First-principles data

K3AuGe4 (Pmmn), neutral Vac_Au defect, 32-site supercell, all Δμ = 0 relative to the elemental phases by GGA-PBEsol (remark: doubtful) => formation energy 1.32 eV